Calculated properties

At the Boltzmann equation in r²SCAN, with Mn's mass set to 40.1 level, Ca4MnO5 (space group R-3m) (temperature: 300, grain: 50, mass of: Mn, mass: 40.1) shows a mean phonon Γ/ω at 300 K (r2SCAN BTE, atomic mass of one species altered) of 3.42 %, a coherence fraction κC/(κP + κC) at 300 K from r2SCAN BTE calculations with one element's mass modified of 9.92 %, a relative weight of four-phonon processes in the scattering of heat-conducting phonons at 300 K after changing the mass of one atomic species (r2SCAN Boltzmann transport) of 19.3 % and a Λ50 at 300 K (phonon BTE, r2SCAN, mass of one element changed) of 7.0 nm.
According to Boltzmann equation in r²SCAN, with Ga's mass set to 114.8, Gd3GaO6 (space group R-3) (temperature: 300, mass of: Ga, mass: 114.8) has a mean phonon Γ/ω at 300 K (r2SCAN BTE, atomic mass of one species altered) of 2.90 %, a coherence fraction κC/(κP + κC) at 300 K from r2SCAN BTE calculations with one element's mass modified of 9.00 %, a relative weight of four-phonon processes in the scattering of heat-conducting phonons at 300 K after changing the mass of one atomic species (r2SCAN Boltzmann transport) of 4.0 % and a Λ50 at 300 K (phonon BTE, r2SCAN, mass of one element changed) of 60.5 nm.
According to Boltzmann equation in r²SCAN, with La's mass set to 300, tetragonal La2 Se1 Sn1 (space group #141) (temperature: 300, mass of: La, mass: 300.0) has a mean phonon Γ/ω at 300 K (r2SCAN BTE, atomic mass of one species altered) of 1.09 %, a coherence fraction κC/(κP + κC) at 300 K from r2SCAN BTE calculations with one element's mass modified of 1.95 %, a relative weight of four-phonon processes in the scattering of heat-conducting phonons at 300 K after changing the mass of one atomic species (r2SCAN Boltzmann transport) of 7.3 % and a Λ50 at 300 K (phonon BTE, r2SCAN, mass of one element changed) of 60.3 nm.
According to Boltzmann equation in r²SCAN+rVV10, with Ag's mass set to 63.5, tetragonal Ag1 In3 Sb2 Te2 (space group #115) (temperature: 300, mass of: Ag, mass: 63.5) has a mean phonon Γ/ω at 300 K (r2SCAN BTE, atomic mass of one species altered) of 2.53 %, a coherence fraction κC/(κP + κC) at 300 K from r2SCAN BTE calculations with one element's mass modified of 2.46 %, a relative weight of four-phonon processes in the scattering of heat-conducting phonons at 300 K after changing the mass of one atomic species (r2SCAN Boltzmann transport) of 30.2 % and a Λ50 at 300 K (phonon BTE, r2SCAN, mass of one element changed) of 44.3 nm.
According to Boltzmann equation in r²SCAN, with Se's mass set to 32, tetragonal Se1 Sn1 Y2 (space group #141) (temperature: 300, mass of: Se, mass: 32.0) has a mean phonon Γ/ω at 300 K (r2SCAN BTE, atomic mass of one species altered) of 1.25 %, a coherence fraction κC/(κP + κC) at 300 K from r2SCAN BTE calculations with one element's mass modified of 2.06 %, a relative weight of four-phonon processes in the scattering of heat-conducting phonons at 300 K after changing the mass of one atomic species (r2SCAN Boltzmann transport) of 8.7 % and a Λ50 at 300 K (phonon BTE, r2SCAN, mass of one element changed) of 55.4 nm.
At the Boltzmann equation in r²SCAN, with Ir's mass set to 54.9 level, tetragonal Ir1 Mn1 O4 (space group #109) (temperature: 300, mass of: Ir, mass: 54.9) shows a mean phonon Γ/ω at 300 K (r2SCAN BTE, atomic mass of one species altered) of 0.55 %, a coherence fraction κC/(κP + κC) at 300 K from r2SCAN BTE calculations with one element's mass modified of 0.89 %, a relative weight of four-phonon processes in the scattering of heat-conducting phonons at 300 K after changing the mass of one atomic species (r2SCAN Boltzmann transport) of 2.2 % and a Λ50 at 300 K (phonon BTE, r2SCAN, mass of one element changed) of 114.1 nm.
At the Boltzmann equation in r²SCAN, with Cd's mass set to 300 level, rhombohedral Cd1 In4 Sb4 Se1 (space group #160) (temperature: 300, mass of: Cd, mass: 300.0) shows a mean phonon Γ/ω at 300 K (r2SCAN BTE, atomic mass of one species altered) of 1.28 %, a coherence fraction κC/(κP + κC) at 300 K from r2SCAN BTE calculations with one element's mass modified of 1.62 %, a relative weight of four-phonon processes in the scattering of heat-conducting phonons at 300 K after changing the mass of one atomic species (r2SCAN Boltzmann transport) of 21.8 % and a Λ50 at 300 K (phonon BTE, r2SCAN, mass of one element changed) of 66.0 nm.
According to Boltzmann equation in r²SCAN, with Li's mass set to 35.5, hexagonal Cl1 Li1 (space group #186) (temperature: 300, grain: 20, mass of: Li, mass: 35.5) has a mean phonon Γ/ω at 300 K (r2SCAN BTE, atomic mass of one species altered) of 2.75 %.